Within r2SCAN+D3(BJ)-ATM+SOC, Mg4Pd9AuP4 (Cmmm) (middle pair) is found to have a DOS within ~0.4 eV of E_F of 0.231 states/eV per atom.
Within r2SCAN, the point defect Ag_Cu in tetragonal copper(II) oxide (P4_2/mmc, No. 131) (site fraction 1/16) is found to have a DOS within ~0.4 eV of E_F of 0.538 states/eV per atom.
Within HSE06, the point defect Sb_Nb (site 3 of 3) in monoclinic Ti2Nb4N3 (Cm, No. 8) (site fraction 1/12) (remark: doubtful: it includes the strain energy of another functional's geometry) is found to have a substitution energy E_sub of 3.86 eV.
Within PBEsol, the (010) surface of InGaS2 (P21/m) (5.5 Å film) is found to have a surface energy γ of 0.33 J m⁻².
Within r2SCANh, the point defect Li_Ga (3-fold site) in tetragonal MoGa3 (P4_2/mnm, No. 136) (site fraction 1/24) is found to have a theoretical largest energy gap near the Fermi level of 0.445 eV and a theoretical HOMO-LUMO gap of 0.445 eV.
monoclinic Ti2V3C4 (C2/m, No. 12) was studied in PBEsol, where its B_0 equals 241 GPa.
Within PBEsol, the point defect Si_P in monoclinic Zn2Sn2PAs3 (C2, No. 5) (site fraction 1/4) is found to have a substitution energy E_sub of 1.19 eV.
The point defect I_Se (site 3 of 3) in rhombohedral Mo4Se7S (R3m, No. 160) (site fraction 1/14) was studied in rev-vdW-DF2, where its theoretical largest energy gap near the Fermi level equals 0.574 eV and its theoretical HOMO-LUMO gap equals 0.000 eV.
The point defect I_Te (next to 5 Ba and 1 Ca) in orthorhombic Ba3CaTe4 (Cmmm, No. 65) (site fraction 1/16) was studied in MS0 (remark: doubtful: it includes the strain energy of another functional's geometry), where its substitution energy E_sub equals 0.59 eV.
Within PBEsol, the (010) surface of La3Ni2Si3 (Cmcm) (10.9 Å film) is found to have a surface energy γ of 0.94 J m⁻².
Within r2SCAN, hexagonal PtAu (P6_3/mmc, No. 194) is found to have a DOS within ~0.4 eV of E_F of 0.624 states/eV per atom.
Within HSE06, tetragonal Zr2Nb (100) (P4/nmm, No. 129) (8.3-Å-thick slab) (remark: doubtful: it includes the strain energy of another functional's geometry) is found to have a surface energy γ of 1.80 J m⁻².
tetragonal Ti3RhPt2 (P4/mmm, No. 123) was studied in HSE06 (remark: doubtful: it includes the strain energy of another functional's geometry), where its formation energy equals -0.94 eV per atom.
The point defect Zn_Pb (site 2 of 2) in orthorhombic lead tetroxide (Pbam, No. 55) (site fraction 1/12) was studied in r2SCAN+rVV10, where its substitution energy E_sub equals 0.27 eV.
Within HSE06, a slab model of the (110) surface of Ru2CoCuAl4 (around 8 angstroms thick, outermost aluminum swapped out for nickel) is found to have a magnetic moment of 0.69 μ_B/atom.
The neutral point defect V_C (site 4 of 6) in trigonal Cr3WMo2C6 (P3m1, No. 156) (48-atom supercell, elemental reference states) was studied in PET-OMAD-S (machine-learned potential), where its defect formation enthalpy ΔH_f equals 1.49 eV.
orthorhombic Zr3GeO (110) (Cmcm, No. 63) (10.1-Å-thick slab) was studied in r2SCAN+D3(BJ), where its surface energy γ equals 2.23 J m⁻².
Within mTASK, cubic ScCoPtGa (110) (F-43m, No. 216) (8.7-Å-thick slab) (remark: doubtful) is found to have a vacuum work function of 3.41 eV.
cubic CrRuIrGa (110) (F-43m, No. 216) (10.5-Å-thick slab) was studied in BEEF-vdW (remark: not the ground state; doubtful: it includes the strain energy of another functional's geometry), where its surface energy γ equals 2.22 J m⁻².
The (001) surface of BiGaO3 (Pcca) (9.9 Å film) was studied in r2SCAN, where its electron affinity equals 2.42 eV.
Within r2SCAN+D3(BJ), the neutral point defect V_Y (next to 2 As, 3 Bi and 1 Sb) in triclinic Y6As2SbBi3 (P-1, No. 2) (36-atom simulation cell) is found to have a DOS within ~0.4 eV of E_F of 0.259 states/eV per atom.
The neutral point defect V_Si (site 4 of 5) in monoclinic Sn7Si5 (Pm, No. 6) (Si-rich limit, 24-atom supercell) was studied in optB86b-vdW (remark: doubtful: it includes the strain energy of another functional's geometry), where its defect formation enthalpy ΔH_f equals 1.07 eV.
Within MS1, the neutral point defect Mn_Sb (4-fold site) in tetragonal YbMnSb2 (P4/nmm, No. 129) (32-atom simulation cell) (remark: doubtful; 4f moments left out) is found to have a M_tot per cell of 2.651 μ_B and a largest local magnetic moment (spin contribution) of 3.848 μ_B.
Within HSE06, a slab model of the (100) surface of TaWAu (around 8 angstroms thick, outermost gold swapped out for copper) is found to have a vacuum work function of 4.06 eV.